Calculated properties

evGW@r²SCAN run on Bi3SbO2Te4 in Cm finished: calculated bandgap = 1.1 eV
AM05 run on TiGe2 in Fddd, on the lattice of TiSi2 finished: DOS within ~0.2 eV of E_F = 0.339 states/eV per atom
HSE run on Rb2AuF5 in P4/mmm (remark: doubtful) finished: orientationally averaged effective hole mass (harmonic average) = 1.057 m_e
r²SCAN run on BaBeAsH in P3m1 finished: calculated bandgap = 1.8 eV
LDA run on Li2O in Fm-3m, +1.6% biaxial strain in the (110) plane finished: elastic strain energy = 2.451 meV atom⁻¹, average in-plane stress (σ_xx + σ_yy)/2 (tensile > 0) = 3.054 GPa
LAK run on LaCu2Ga3 in P6/mmm finished: volume per atom = 18 Å³/atom
GGA-PBEsol run on Ag4Al4S5O3 in P1 finished: formation enthalpy = -1.2 eV/atom
HSE run on Ta2Nb2CN in P3m1, -1% biaxial strain in the (0001) plane finished: calculated bandgap = 0.0 eV